Computed values

DFT-HSE06 predicts that IrNiCuAl3 (P4mm) has a C33 of 244.1 GPa, a C44 of 125.9 GPa, a νH of 0.258, a longitudinal wave velocity of the polycrystalline aggregate of 6.016 km/s, a transverse sound velocity vt of the polycrystalline aggregate of 3.433 km/s and a ΘD (elastic) of 486.4 K.
DFT-HSE06 predicts that Sn2Mo2LaC (P4/mmm) has a C33 of 220.9 GPa, a C44 of 77.99 GPa, a νH of 0.254, a longitudinal wave velocity of the polycrystalline aggregate of 5.621 km/s, a transverse sound velocity vt of the polycrystalline aggregate of 3.226 km/s and a ΘD (elastic) of 398.9 K.
DFT-PBEsol predicts that Mo5ZrGe2 (P-4m2) has a C33 of 384.2 GPa, a C44 of 104.3 GPa, a νH of 0.280, a longitudinal wave velocity of the polycrystalline aggregate of 6.291 km/s, a transverse sound velocity vt of the polycrystalline aggregate of 3.476 km/s and a ΘD (elastic) of 463.3 K.
DFT-PBEsol predicts that Ti3MoSi2 (P-3m1) has a C33 of 349.5 GPa, a C44 of 49.97 GPa, a polarization-averaged intraband plasma energy of 3.392 eV, an unscreened plasma energy in the basal plane of 3.082 eV, a c-axis unscreened plasma energy of 3.941 eV and a ⟨ρλ⟩ (orientational average) of 12.83 10⁻¹⁶ Ω m².
DFT-PBEsol gives delafossite AlAgO2 (R-3m) (at 12 GPa) a C33 of 623.3 GPa, a C44 of 11.02 GPa and a νH of 0.372.
DFT-PBEsol predicts that SrCoSi6 (P4/mmm) has a C33 of 158.5 GPa, a C44 of 58.05 GPa, a νH of 0.297, a longitudinal wave velocity of the polycrystalline aggregate of 6.429 km/s, a transverse sound velocity vt of the polycrystalline aggregate of 3.457 km/s and a ΘD (elastic) of 455.5 K.
DFT-PBEsol gives Al4Rh3Ru (P4/mmm) a C33 of 374.5 GPa, a C44 of 120.3 GPa, a νH of 0.263, a longitudinal wave velocity of the polycrystalline aggregate of 6.768 km/s, a transverse sound velocity vt of the polycrystalline aggregate of 3.838 km/s and a ΘD (elastic) of 538.7 K.
r²SCAN+rVV10 predicts that Sn2ZrS3Te3 (P3m1) has a C33 of 30.10 GPa, a C44 of 7.96 GPa and a νH of 0.278.